{"compound": "Ge–Si bond cleavage in GeH₂(SiH₃)-SiH₃ (a cluster model of SiGe) by HF₂⁻ in aqueous solution", "system": "no further explicit waters, etchant at 1 mol/L, direct path with no adduct", "method": "ωB97M-V/SMD//B3LYP-D4", "remark": "this method missed its lab check; with so few waters the barrier may be far off; ωB97M-V's barriers for Ge and SiGe are far above those from measured etch rates", "ΔG‡ at 25 °C (maximum rise in G from the reactants or any prior minimum) [kJ/mol]": 139.0, "common logarithm of the transition-state theory (TST) rate per bond per second in 1 molar etchant at 25 °C": -11.6, "base-10 logarithm of the second-order rate constant per bond in L/(mol·s) from the Eyring equation at 25 °C and infinite dilution": -11.6}
{"compound": "the aqueous cleavage of the Ge-Ge bond of GeH(OH)2-GeH3 (a cluster model of germanium) by OH⁻ with N(CH3)4⁺", "system": "3 further explicit waters, etchant at 1 mol/L, its parts already together, associative path", "method": "ωB97M-V/SMD//B3LYP-D4", "remark": "this method missed its lab check; ωB97M-V's barriers for Ge and SiGe are far above those from measured etch rates", "ΔG‡ at 25 °C (maximum rise in G from the reactants or any prior minimum) [kJ/mol]": 65.9, "log10 of the pseudo-first-order Eyring rate constant per bond in s⁻¹ at 25 °C and 1 mol/L preassociated etchant": 1.3}
{"compound": "HF-induced splitting of Ge(SiH₃)(OH)₂-SiH₃ (SiGe model cluster) at its Ge–Si bond under aqueous conditions", "system": "4 additional explicit H₂O, etchant at 1 mol L⁻¹, alternative pathway (associative) rather than the lowest found", "method": "ωB97M-V/C-PCM//B3LYP-D4", "remark": "this method missed its lab check; ωB97M-V's barriers for Ge and SiGe are far above those from measured etch rates", "ΔG‡ at 25 °C (maximum rise in G from the reactants or any prior minimum) [kJ/mol]": 155.6}
{"compound": "the aqueous cleavage of the Al-N bond of AlF2(H2O)-NHAl(OH)2(H2O) (a cluster model of AlN) by water", "system": "3 further explicit waters, in pure water, hydrolysis", "method": "LC-ωPBE-D3(BJ)/SMD//B3LYP-D4", "remark": "this method missed its lab check; the metal has fewer neighbors than in many solids, so may react far more easily than its film; the metal may hold too few waters; ωB97M-V's barriers on metals are below measured ones; forms with a further bridge, which can be much lower, were left out", "ΔG‡ at 25 °C (maximum rise in G from the reactants or any prior minimum) [kJ/mol]": 62.1, "log10 of the reaction rate per bond in 1/s from the Eyring equation for pure water at 25 °C": 1.9}
{"compound": "the aqueous cleavage of the Ti-N bond of Ti(OH)3-NHTi(OH)3 (a cluster model of the oxidised surface of a nitride of Ti) by water", "system": "3 further explicit waters, in pure water, hydrolysis", "method": "ωB97M-V/SMD//B3LYP-D4", "remark": "this method missed its lab check; the metal has fewer neighbors than in many solids, so may react far more easily than its film; the metal may hold too few waters; ωB97M-V's barriers on metals are below measured ones; forms with a further bridge, which can be much lower, were left out", "ΔG‡ at 25 °C (maximum rise in G from the reactants or any prior minimum) [kJ/mol]": 13.8, "log10 of the reaction rate per bond in 1/s from the Eyring equation for pure water at 25 °C": 10.4}
{"compound": "H₃PO₄-induced splitting of AlF₂(H₂O)-NHAl(OH)₂(H₂O) (AlN model cluster) at its Al–N bond under aqueous conditions", "system": "with 3 extra explicit water molecules and 1 M etchant, route where the new group first attaches to the metal", "method": "r2SCAN-D4/SMD//B3LYP-D4", "remark": "this method missed its lab check; rough, as its top isn't a saddle; the metal has fewer neighbors than in many solids, so may react far more easily than its film; the metal may hold too few waters; ωB97M-V's barriers on metals are below measured ones; forms with a further bridge, which can be much lower, were left out", "ΔG‡ at 25 °C (maximum rise in G from the reactants or any prior minimum) [kJ/mol]": 55.6, "common logarithm of the transition-state theory (TST) rate per bond per second in 1 molar etchant at 25 °C": 3.0}
{"compound": "aqueous hydrolysis of the Si–O bond in the Sn silicate model cluster Si(OH)₃-OSn(OH)₃ with the assistance of H₃PO₄", "system": "3 additional explicit H₂O, etchant at 1 mol L⁻¹, alternative pathway (associative) rather than the lowest found", "method": "ωB97M-V/C-PCM//B3LYP-D4", "remark": "this method missed its lab check; the metal has fewer neighbors than in many solids, so may react far more easily than its film; the metal may hold too few waters; forms with a further bridge, which can be much lower, were left out", "ΔG‡ at 25 °C (maximum rise in G from the reactants or any prior minimum) [kJ/mol]": 68.3}
{"compound": "NH₃-assisted H₂O₂ oxidation of the Si–H bond in Si(SiH₃)F₂-H in water (Si cluster model)", "system": "3 more explicit waters, c(etchant) = 1 mol/L, etchant preassembled, oxidation in multiple steps", "method": "ωB97M-V/C-PCM//B3LYP-D4", "remark": "this method missed its lab check; probably too high, as this functional overestimates saddles with a long O-O bond", "Gibbs energy of activation at 25 °C taken as the largest increase from the reactants or any preceding minimum on or off the reaction path [kJ/mol]": 74.7, "log10 of the pseudo-first-order Eyring rate constant per bond in s⁻¹ at 25 °C and 1 mol/L preassociated etchant": -0.3}
{"compound": "Ga–N bond cleavage in GaF₂(H₂O)-NHGa(OH)₂(H₂O) (a cluster model of GaN) by OH⁻ in aqueous solution", "system": "3 additional explicit water molecules, 1 M etchant, hydrolysis", "method": "ωB97M-V/C-PCM//B3LYP-D4", "remark": "this method missed its lab check; the metal has fewer neighbors than in many solids, so may react far more easily than its film; the metal may hold too few waters; ωB97M-V's barriers on metals are below measured ones; forms with a further bridge, which can be much lower, were left out", "ΔG‡ at 25 °C (maximum rise in G from the reactants or any prior minimum) [kJ/mol]": 44.5, "common logarithm of the transition-state theory (TST) rate per bond per second in 1 molar etchant at 25 °C": 5.0}
{"compound": "the aqueous cleavage of the W-O bond of WO2(OH)-OWO2OH (a cluster model of WO3) by OH⁻", "system": "6 further explicit waters, etchant at 1 mol/L, hydrolysis", "method": "ωB97M-V/C-PCM//B3LYP-D4", "remark": "this method missed its lab check; the metal has fewer neighbors than in many solids, so may react far more easily than its film; the metal may hold too few waters; ωB97M-V's barriers on metals are below measured ones; forms with a further bridge, which can be much lower, were left out", "ΔG‡ at 25 °C (maximum rise in G from the reactants or any prior minimum) [kJ/mol]": 35.6, "common logarithm of the transition-state theory (TST) rate per bond per second in 1 molar etchant at 25 °C": 6.5}
{"compound": "the aqueous cleavage of the Si-N bond of Si(NH2)2(OH)-N(SiH3)2 (a cluster model of silicon nitride) by water (helped by NH3)", "system": "3 further explicit waters, etchant at 1 mol/L, associative path", "method": "ωB97M-V/SMD//B3LYP-D4", "remark": "this method missed its lab check; probably overstates the barrier, as another protonated group would leave first; ωB97M-V's Si-N barriers are far below those from measured etch rates", "Gibbs energy of activation at 25 °C taken as the largest increase from the reactants or any preceding minimum on or off the reaction path [kJ/mol]": 87.0, "common logarithm of the transition-state theory (TST) rate per bond per second in 1 molar etchant at 25 °C": -2.4, "base-10 logarithm of the second-order rate constant per bond in L/(mol·s) from the Eyring equation at 25 °C and infinite dilution": -0.5}
{"compound": "the aqueous cleavage of the Si-O bond of SiF3-OSi(OH)3 (a cluster model of SiO2) by water (helped by acetic acid)", "system": "3 further explicit waters, etchant at 1 mol/L, an alternative to the lowest path found, associative path", "method": "LC-ωPBE-D3(BJ)/SMD//B3LYP-D4", "remark": "this method missed its lab check", "ΔG‡ at 25 °C (maximum rise in G from the reactants or any prior minimum) [kJ/mol]": 34.0}